First-principles data

binary-encounter-Bethe (BEB) theory on Hartree-Fock orbitals with an ωB97M-V threshold predicts that gaseous BaO (name: barium monoxide) (remark: not checked against measurements; too low, as an outer core shell is left out) has a peak total electron-impact ionization cross section of 8.82 Å² and an electron energy at the peak of the ionization cross section of 52 eV.
binary-encounter-Bethe (BEB) theory on Hartree-Fock orbitals with an ωB97M-V threshold predicts that gaseous AlH(NCO) (name: hydrido(isocyanato)aluminium) (remark: not checked against measurements) has a peak total electron-impact ionization cross section of 7.51 Å² and an electron energy at the peak of the ionization cross section of 74 eV.
binary-encounter-Bethe (BEB) theory on Hartree-Fock orbitals with an ωB97M-V threshold gives gaseous SeCl(OEt) (name: chloro(ethoxo)selenium) (remark: not checked against measurements) a peak total electron-impact ionization cross section of 13.4 Å² and an electron energy at the peak of the ionization cross section of 74 eV.
binary-encounter-Bethe (BEB) theory on Hartree-Fock orbitals with an ωB97M-V threshold predicts that gaseous AlMe(AsH3) (name: (arsine)(methyl)aluminium) (remark: not checked against measurements) has a peak total electron-impact ionization cross section of 12.6 Å² and an electron energy at the peak of the ionization cross section of 55 eV.
binary-encounter-Bethe (BEB) theory on Hartree-Fock orbitals with an ωB97M-V threshold predicts that gaseous RuO2F2 (name: difluorodioxoruthenium) (remark: not checked against measurements; its ionization threshold is unsure; Hartree-Fock's electronic state may differ from DFT's) has a peak total electron-impact ionization cross section of 7.83 Å² and an electron energy at the peak of the ionization cross section of 115 eV.
binary-encounter-Bethe (BEB) theory on Hartree-Fock orbitals with an ωB97M-V threshold gives gaseous TaCl2(NH2) (name: amidodichlorotantalum) (remark: not checked against measurements; Hartree-Fock's electronic state may differ from DFT's; a ground state's spin is unsure; spin-contaminated) a peak total electron-impact ionization cross section of 13.6 Å² and an electron energy at the peak of the ionization cross section of 70 eV.
binary-encounter-Bethe (BEB) theory on Hartree-Fock orbitals with an ωB97M-V threshold predicts that gaseous SbMe3 (name: trimethylantimony) (remark: not checked against measurements) has a peak total electron-impact ionization cross section of 13.8 Å² and an electron energy at the peak of the ionization cross section of 66 eV.
binary-encounter-Bethe (BEB) theory on Hartree-Fock orbitals with an ωB97M-V threshold gives gaseous AlH(NMe3) (name: hydrido(trimethylamine)aluminium) (remark: not checked against measurements) a peak total electron-impact ionization cross section of 14.8 Å² and an electron energy at the peak of the ionization cross section of 64 eV.
binary-encounter-Bethe (BEB) theory on Hartree-Fock orbitals with an ωB97M-V threshold predicts that gaseous Ti(OEt)3 (name: triethoxotitanium) (remark: not checked against measurements; Hartree-Fock's electronic state may differ from DFT's) has a peak total electron-impact ionization cross section of 23.7 Å² and an electron energy at the peak of the ionization cross section of 83 eV.
binary-encounter-Bethe (BEB) theory on Hartree-Fock orbitals with an ωB97M-V threshold predicts that gaseous GaCl(AsH3) (name: (arsine)chlorogallium) (remark: not checked against measurements) has a peak total electron-impact ionization cross section of 11.8 Å² and an electron energy at the peak of the ionization cross section of 62 eV.
binary-encounter-Bethe (BEB) theory on Hartree-Fock orbitals with an ωB97M-V threshold gives gaseous SiFClI2 (name: chlorofluorodiiodosilane) (remark: not checked against measurements) a peak total electron-impact ionization cross section of 15.7 Å² and an electron energy at the peak of the ionization cross section of 64 eV.
binary-encounter-Bethe (BEB) theory on Hartree-Fock orbitals with an ωB97M-V threshold gives gaseous SeOCl2 (name: dichlorooxoselenium) (remark: not checked against measurements) a peak total electron-impact ionization cross section of 10.3 Å² and an electron energy at the peak of the ionization cross section of 78 eV.
binary-encounter-Bethe (BEB) theory on Hartree-Fock orbitals with an ωB97M-V threshold gives gaseous Ga(OMe) (name: methoxogallium) (remark: not checked against measurements) a peak total electron-impact ionization cross section of 7.52 Å² and an electron energy at the peak of the ionization cross section of 79 eV.
binary-encounter-Bethe (BEB) theory on Hartree-Fock orbitals with an ωB97M-V threshold gives gaseous ZrOBr2 (name: dibromooxozirconium) (remark: not checked against measurements; Hartree-Fock's electronic state may differ from DFT's) a peak total electron-impact ionization cross section of 12.7 Å² and an electron energy at the peak of the ionization cross section of 70 eV.
binary-encounter-Bethe (BEB) theory on Hartree-Fock orbitals with an ωB97M-V threshold gives gaseous HfPh(OMe)3 (name: trimethoxo(phenyl)hafnium) (remark: not checked against measurements; Hartree-Fock's electronic state may differ from DFT's) a peak total electron-impact ionization cross section of 29.3 Å² and an electron energy at the peak of the ionization cross section of 79 eV.
binary-encounter-Bethe (BEB) theory on Hartree-Fock orbitals with an ωB97M-V threshold gives gaseous HiPr-amd (name: N,N'-diisopropylacetamidine) a peak total electron-impact ionization cross section of 24.7 Å².